Calculated properties

Q: What does r2SCAN+rVV10 give for a near-interface W vacancy in the amorphous HfO$_{2}$/monolayer WSe$_{2}$ stack (depth 3.2 Å in the WSe$_{2}$ monolayer from interface 1, 6 Se neighbours) (remark: one site in one model; one charge is only metastable; the defect moves or rebonds away from this site; not converged with the cell's size; the same calculation in HSE06 missed its lab check)?
A: The trap level E$_{t}$(+3/+2) measured from E$_{V}$ of the WSe$_{2}$ monolayer is -0.31 eV.